Calculated properties

With PET-MAD-S 1.6 (machine-learned potential), we obtain for Al6PAs5 (C222) (remark: without LO-TO splitting) a highest Γ-point phonon frequency of 417 cm-1.

Calculations on LaYBi2 (R-3m) with DFT (PBEsol) yield a B_0 of 56 GPa.